First-principles data

We ran harmonic transition-state theory on RPBE//rev-vdW-DF2 on the reaction Ru(CH2CHCHCH2)(PhEt)* → Ru(PhEt)* + CH2CHCHCH2* on Ru(0001) precovered with 5.0 O per nm² (1.59 nm² cell, PhEt: ethylbenzene) (remark: a pose with a barely broken bond is lower; an adsorbed state may be short-lived; the barrier may be far too high, as the path may not begin at the reactant's lowest pose; DFT didn't follow the whole path; may be too fast, as any rise to the separated fragments isn't counted; the reactant is unbound in this method, so this means little) and found that its log10 of the forward rate constant in s⁻¹ at 200 °C is 4.4, its log10 of the forward rate constant in s⁻¹ at 300 °C is 6.2 and its log10 of the forward rate constant in s⁻¹ at 400 °C is 7.4.
We ran r2SCAN with semicore states on a Ga atom (bonded to 4 O at 1.85 to 1.91 Å) (the lower in coupling of 2 such) in amorphous phase of In-Ga-Zn-O with 1:2:1 cation stoichiometry (defect-free, quenched sample 5) (remark: such values missed their lab check; a learned potential made the glass) and found that its ⁷¹Ga QCC (C_Q) is 21.7 MHz.
We ran rev-vdW-DF2 on the band of the bend of NH bonded to two Si (the higher in wavenumber of 2 such; one mode per cell) at the reacting site before the step N-H* + Ru(EtCp)(dmpd) → N-Ru(EtCp)* + Hdmpd (dmpd = 2,4-dimethylpentadienyl) on β-Si3N4(0001) with 6.0 NH2/nm² and 6.0 NH/nm² (1.5 nm² cell) (remark: such values missed their lab check in r2SCAN+rVV10) and found that its ν̃_harm is 1188 cm^-1.
When the recoil ejection of S from the surface of reconstructed m-HfO2(001), clean until 11.4 O per nm² were replaced by S (kick along the outward normal to the S atom, which has 6 S-Hf bonds to the surface and lies 1.84 Å below the highest atom, 1.06 nm² cell at 0 K) is calculated with r2SCAN molecular dynamics (remark: not checked against measurements), the residual outward E_k of escaped S (est., E_recoil = 10.09 eV) is 0.11 eV, the residual outward E_k of escaped S (est., E_recoil = 10.5 eV) is 0.67 eV and the residual outward E_k of escaped S (est., E_recoil = 11.96 eV) is 2.50 eV.